{"compound": "amorphous InGaZnO4 of low density (5.53 g/cm³)", "system": "Ga atom (bonded to 4 O; 3.05 Å from the defect) at interstitial H (charge +1; as a hydroxyl; nearest metals Ga at 2.4 Å, Ga at 2.6 Å, Zn at 2.6 Å, Zn at 2.9 Å and Ga at 3.0 Å)", "method": "r²SCAN", "remark": "not checked against measurements; a learned potential made the glass; without the cell's charged background, about 0.2 eV higher per unit of positive charge; with the core hole its sign may differ", "initial-state Ga 1s binding-energy shift (relative to its element's mean in the defect-free film) [eV]": 0.56, "initial-state Ga 1s binding-energy shift (relative to the same atom without the defect) [eV]": 0.09}